DFT results

Task: estimate the DFT (r2SCAN) result for a Ge atom occupying an In lattice site (Ge(In)) in tetragonal MgLaZn2In (space group No. 119) (1-in-5 replacement).
Answer: density of states within about 0.4 eV of the Fermi level 0.454 states/eV per atom

Q: What does DFT (r2SCAN) give for a Li atom occupying an Au lattice site (Li(Au)) in tetragonal Pt6AuGa (space group No. 123) (1-in-4 replacement)?
A: The density of states within about 0.4 eV of the Fermi level is 0.794 states/eV per atom.

Task: estimate the DFT-PBEsol result for a neutral Ga vacancy in AgGa2Al5 (space group C2/m) (32-atom cell).
Answer: density of states within about 0.4 eV of the Fermi level 0.370 states/eV per atom

Task: estimate the DFT (LDA) result for a Cu atom occupying a Rh lattice site (Cu(Rh)) (site 1 of 2) in cubic Ti6Rh7Al16 (space group No. 225) (1-in-7 replacement).
Answer: density of states within about 0.4 eV of the Fermi level 0.427 states/eV per atom